Computed values

With r2SCAN meta-GGA, we obtain for tetragonal MnCo₃ (P4/mmm, #123) a formation energy of -0.1 eV/atom.
With r2SCAN meta-GGA, we obtain for cubic HoCu₄Au (F4̄3m, #216) a formation energy of -0.4 eV/atom.
With r2SCAN meta-GGA, we obtain for orthorhombic aluminium oxide (Al₂O₃) (Amm2, #38) a density of 2.74 g/cm³, an energy above competing phases of 75 meV/atom and a cohesive energy of 6.37 eV/atom. Experimentally, Al2O3 (phase not stated) has a density of 3.99 g/cm³ (298 K, hexagonal) and a cohesive energy of 3076 kJ/mol (298 K, enthalpy of atomisation at 298.15 K).
With r2SCAN meta-GGA, we obtain for tetragonal Fe₅OsAl₂ (P4̄m2, #115) a shear modulus of 49 GPa and a Young's modulus of 136 GPa.
Calculations on tetragonal VCu₂Bi (P4₂/mmc, #131) with r²SCAN+rVV10 yield a formation energy of 0.3 eV/atom.
Calculations on tetragonal Mn₄VO₅ (I4/m, #87) with r²SCAN+U yield a volume of 11 Å³/atom.
Calculations on Fe4Rh3Ir9 (Pm-3n) with r2SCAN meta-GGA yield a magnetic moment of 0.0 μB/atom.
Calculations on LaVP2 (Pbcm) with r²SCAN+rVV10 yield a density of 4.99 g/cm³, an energy above competing phases of 106 meV/atom, a cohesive energy of 5.33 eV/atom and a states at Fermi level of 0.31 per eV per atom.
With r2SCAN meta-GGA, we obtain for monoclinic Re₄Os₅B (P2/m, #10) a volume of 13 Å³/atom.
With r2SCAN meta-GGA, we obtain for the (112̄1) facet of hexagonal Hf₆WSb₂ (P6̄2m, #189) a surface energy of 1.7 J/m2.
Calculations on monoclinic Ag₃PtSbTe₄ (Pc, #7) with r²SCAN+rVV10 yield a formation energy of -0.1 eV/atom.
With PBEsol+DMFT at 600 K with a fixed double counting, we obtain for cubic Fe₃Ga₄Al₃ (Im3̄m, #229) (double counting: fixed, bands: pbesol, kelvin: 600) a magnetic ions' share of the states at the poorer edge of the gap by DMFT, taken as 0 if there is no gap or a wide band sets it of 0.00 %.
With r2SCAN meta-GGA, we obtain for tetragonal Co₃PdCu₄ (P4/mmm, #123) a bulk modulus of 179 GPa.
With HSE06 hybrid DFT, we obtain for rhombohedral FeVO₃ (R3̄, #148) a calculated least direct gap of 1.86 eV, a density of 5.11 g/cm³ and an energy above competing phases of 0 meV/atom.
Calculations on triclinic YMoSe₃ (P1̄, #2) with r²SCAN+rVV10 yield a formation energy of -1.3 eV/atom.
With r2SCAN meta-GGA, we obtain for SrMo2O7 (P-1) a formation energy of -2.5 eV/atom.
With r²SCAN+U, we obtain for tetragonal molybdenum(IV) oxide (MoO₂) (I4₁/amd, #141) a largest atomic moment of 1.25 μB, a magnetisation of 0.60 T, a size of the spin polarisation at Fermi level of 100 % and a lead of parallel spins over the best other order of 50 meV per magnetic atom.
With r2SCAN meta-GGA, we obtain for the (100) facet of monoclinic SrFeC (P2₁/c, #14) a surface energy of 0.5 J/m2.
Calculations on hexagonal Sc₂WTe₅ (P6₃/mmc, #194) with r²SCAN+rVV10 yield a calculated band gap of 0.0 eV.
With r²SCAN+U, we obtain for rhombohedral CoMn₂WO₆ (R3, #146) a shear modulus of 52 GPa and a Young's modulus of 140 GPa.
With r2SCAN meta-GGA, we obtain for monoclinic Be₂InSi₂N₅ (P2₁, #4) a magnetic moment of 0.0 μB/atom.
Calculations on the (101̄4) facet of magnesite (magnesium carbonate) (R3̄c, #167) with r²SCAN+rVV10 yield a surface energy of 0.8 J/m2.
With r2SCAN meta-GGA, we obtain for orthorhombic ScNi₂Al (Pnma, #62) a calculated band gap of 0.0 eV.
Calculations on the (120) facet of orthorhombic Ba₂Mn₂O₅ (Ama2, #40) with r2SCAN meta-GGA yield a surface energy of 0.9 J/m2.